First-principles data

Calculations on B2 CoAl (space group Pm-3m) (-1.5% (001) biaxial strain, out-of-plane dimension fixed) with PET-OMAD-S (machine-learned potential) yield a ΔE vs. the undeformed cell of 6.776 meV per atom and an average of the two in-plane principal stresses (tension taken as positive) of -6.648 GPa. With PBE+D3(BJ), we obtain for ZnO (space group F-43m) (uniaxial strain ∥ [001]: +2%) a ΔE vs. the undeformed cell of 1.009 meV per atom and a uniaxial stress (tension positive) of 1.318 GPa. With PBEsol+D3(BJ), we obtain for Mg2Si (space group Fm-3m) (-2.25% (001) biaxial strain, out-of-plane dimension fixed) a ΔE vs. the undeformed cell of 11.13 meV per atom and an average of the two in-plane principal stresses (tension taken as positive) of -3.967 GPa. Calculations on AlB2N3 (space group I-4m2) (-0.5% biaxial strain in the (100) plane) with DFT (LDA) yield a ΔE vs. the undeformed cell of 1.034 meV per atom and an average of the two in-plane principal stresses (tension taken as positive) of -4.136 GPa. Calculations on Sc2InN3 (space group I4/mmm) (-0.75% (001) biaxial strain) with PET-OMat-S (machine-learned potential) yield a ΔE vs. the undeformed cell of 1.469 meV per atom and an average of the two in-plane principal stresses (tension taken as positive) of -2.657 GPa. With PBEsol+D3, we obtain for zinc-blende CdTe (uniaxial strain ∥ [110]: +1.6%) a ΔE vs. the undeformed cell of 0.876 meV per atom and a uniaxial stress (tension positive) of 0.515 GPa. With DFT (LDA), we obtain for rhombohedral BaTiO3 (space group R3m) (+1.5% uniaxial strain along [0001]) a ΔE vs. the undeformed cell of 2.092 meV per atom and a uniaxial stress (tension positive) of 3.873 GPa. Calculations on ScInN2 (space group P3m1) (-3% (0001) biaxial strain, out-of-plane dimension fixed) with PET-MAD-S 1.6 (machine-learned potential) yield a ΔE vs. the undeformed cell of 30.20 meV per atom and an average of the two in-plane principal stresses (tension taken as positive) of -11.45 GPa. Calculations on 1T-SnS2 (-1% (0001) biaxial strain) with DFT (LDA) yield a ΔE vs. the undeformed cell of 2.194 meV per atom and an average of the two in-plane principal stresses (tension taken as positive) of -1.593 GPa. With SevenNet-l3i5 (machine-learned potential), we obtain for rock-salt ScSe (uniaxial strain ∥ [110]: -0.75%) a ΔE vs. the undeformed cell of 0.197 meV per atom and a uniaxial stress (tension positive) of -0.411 GPa. Calculations on Si2GeSn (space group P-4m2) (-0.5% (001) biaxial strain) with DFT-r2SCAN yield a ΔE vs. the undeformed cell of 0.546 meV per atom and an average of the two in-plane principal stresses (tension taken as positive) of -0.668 GPa. With MACE-MPA-0+D3(BJ) (machine-learned potential), we obtain for antifluorite Na2S (space group Fm-3m) (-1% (001) biaxial strain) a ΔE vs. the undeformed cell of 0.992 meV per atom and an average of the two in-plane principal stresses (tension taken as positive) of -0.715 GPa.